Crystal; Symmetry; Method; Calculated least direct gap [eV]; Calculated band gap with spin-orbit coupling [eV]
Cs3Zr7BCl20; R-3c; HSE; 1.93; 1.90
ZrGeF6; Cmme; HSE; 5.93; 5.93